DFT results

crystalline Zr3TiN4 on top of amorphous HfSiO4, with 7 O/nm² at the interface
functional: r²SCAN
remark: a learned potential made the glass
vacuum WF of the gate electrode with the dielectric removed: 4.264 eV

crystalline AlTa on amorphous Al2O3 with 4.5 O/nm² between them
functional: r²SCAN
remark: a learned potential made the glass
vacuum WF of the gate electrode with the dielectric removed: 4.340 eV
W_sep (unrelaxed): 2.179 J/m^2

Pd3Ti on top of amorphous HfO2
functional: r²SCAN
remark: a learned potential made the glass
vacuum WF of the gate electrode with the dielectric removed: 4.219 eV
W_sep (unrelaxed): 2.007 J/m^2

MgPt on top of amorphous ZrO2
functional: r²SCAN
remark: a learned potential made the glass
vacuum WF of the gate electrode with the dielectric removed: 3.540 eV
W_sep (unrelaxed): 2.135 J/m^2

crystalline Mo3YC4 on top of amorphous ZrO2, with 2 O/nm² at the interface
functional: r²SCAN
remark: a learned potential made the glass
vacuum WF of the gate electrode with the dielectric removed: 4.129 eV
W_sep (unrelaxed): 3.437 J/m^2

W3Pd on top of amorphous ZrO2
functional: r²SCAN
remark: a learned potential made the glass
vacuum WF of the gate electrode with the dielectric removed: 4.369 eV
W_sep (unrelaxed): 2.425 J/m^2

crystalline MoTaC2 on top of amorphous ZrO2, with 2 O/nm² at the interface
functional: r²SCAN
remark: a learned potential made the glass
vacuum WF of the gate electrode with the dielectric removed: 5.634 eV
W_sep (unrelaxed): 3.648 J/m^2

largely disordered Zr3Cr on amorphous HfO2 with 4.5 O/nm² between them
functional: r²SCAN
remark: a learned potential made the glass
vacuum WF of the gate electrode with the dielectric removed: 3.730 eV

crystalline Ru3Al on amorphous Al2O3 with 7 O/nm² between them
functional: r²SCAN
remark: a learned potential made the glass
vacuum WF of the gate electrode with the dielectric removed: 5.490 eV
W_sep (unrelaxed): 2.091 J/m^2

crystalline Ta3WN4 on amorphous Al2O3
functional: r²SCAN
remark: a learned potential made the glass
vacuum WF of the gate electrode with the dielectric removed: 4.882 eV
W_sep (unrelaxed): 1.260 J/m^2

largely disordered Zr3Cd on top of amorphous Al2O3, with 7 O/nm² at the interface
functional: r²SCAN
remark: a learned potential made the glass
vacuum WF of the gate electrode with the dielectric removed: 3.746 eV

crystalline Ta3Rh on amorphous ZrO2 with 2 O/nm² between them
functional: r²SCAN
remark: a learned potential made the glass
vacuum WF of the gate electrode with the dielectric removed: 4.736 eV
W_sep (unrelaxed): 3.492 J/m^2

crystalline CrPd on amorphous HfO2 with 7 O/nm² between them
functional: r²SCAN
remark: a learned potential made the glass
vacuum WF of the gate electrode with the dielectric removed: 5.557 eV
W_sep (unrelaxed): 2.385 J/m^2

W3N on top of amorphous HfO2
functional: r²SCAN
remark: a learned potential made the glass
vacuum WF of the gate electrode with the dielectric removed: 4.268 eV
W_sep (unrelaxed): 2.462 J/m^2

Pt3Ni on amorphous Al2O3
functional: r²SCAN
remark: a learned potential made the glass
vacuum WF of the gate electrode with the dielectric removed: 5.268 eV
W_sep (unrelaxed): 1.393 J/m^2

largely disordered Be3Al on top of amorphous HfO2
functional: r²SCAN
remark: a learned potential made the glass
vacuum WF of the gate electrode with the dielectric removed: 4.204 eV
W_sep (unrelaxed): 2.623 J/m^2